{"formula": "4H-silicon carbide", "case": "Sc–Sc defect pair (Sc_Si–Sc_Si), 4H polytype, charge -1, spin 1/2, on the quasi-cubic site of Si and the quasi-cubic site of Si, about C1 symmetry, nucleus: Si with 4 C at 1.81 to 1.89 Å, 1.81 Å from the atom with the most spin, mean of 2 alike", "xc": "r2SCAN on HSE06 geometries", "remark": "the isotropic part lacks core polarization", "isotropic ²⁹Si hyperfine coupling a [MHz]": 25.5, "axial ²⁹Si hyperfine coupling b (A∥ = a + 2b) [MHz]": 0.47}